Task: estimate the MACE-MPA-0 (machine-learned potential) result for Zr6Ti12O (R-3m).
Answer: B0 113 GPa

Task: estimate the r2SCAN meta-GGA result for a Ca2Zn2SiGe(11-20) slab (P-6m2) (4.2 Å film).
Answer: valence band maximum below the vacuum level 3.30 eV

Q: What does TM give for Zr_Ca in dicalcium stannate (Ca2SnO4) (Pbam) (1 in 8) (remark: doubtful: it includes the strain energy of another functional's geometry)?
A: The energy of substitution is 1.08 eV.

Q: What does r2SCAN meta-GGA give for a ZrMoSi(001) slab (Pnma) (4.1 Å film)?
A: The density of states within about 0.2 eV of the Fermi energy is 1.008 states/eV per atom.

Task: estimate the HSE06 hybrid DFT result for an In3Ga2As4Sb(11-20) slab (R3m) (8.5 Å film).
Answer: E_vac − E_CBM 3.71 eV

Q: What does HLE16 give for a CuAlSSe(010) slab (Cc) (15.3 Å film)?
A: The theoretical smallest valence-to-conduction band gap at the same k-point is 2.631 eV.

Task: estimate the PET-MAD-S 1.6 (machine-learned potential) result for ScZrZn2 (Fm-3m).
Answer: frequency of the lowest Γ-point optical mode (negative values denote imaginary frequencies) 133.2 cm⁻¹

Q: What does HSE06 hybrid DFT give for Hf_Sc (site 2 of 2) in Sc6GeSe2S3 (C2/m) (1 in 18)?
A: The density of states within about 0.4 eV of the Fermi energy is 0.347 states/eV per atom.

Task: estimate the HSE06 hybrid DFT result for Ga_Al in Al2AsSb (I-42d) (5% Ga).
Answer: theoretical widest band gap in the vicinity of the Fermi level 1.843 eV and theoretical HOMO-LUMO gap 1.843 eV

Task: estimate the DFT-LDA result for TaTiVSnS8 (P2/m).
Answer: density of states within about 0.4 eV of the Fermi energy 0.428 states/eV per atom, near-EF spin polarization 19.81 % and maximum local spin moment 0.910 μ_B

Task: estimate the r2SCAN meta-GGA result for Bi substituting for Ca in Ca2Nb2O7 (C2/m) (1 in 6).
Answer: theoretical widest band gap in the vicinity of the Fermi level 2.989 eV and theoretical HOMO-LUMO gap 0.152 eV
In experiments on undoped Ca2Nb2O7 (phase not stated), the band gap is 4.3 eV (powder).

Task: estimate the WC result for a Ti6N2O(10-10) slab (P-31m) (17.8 Å film).
Answer: E_vac − EF 2.50 eV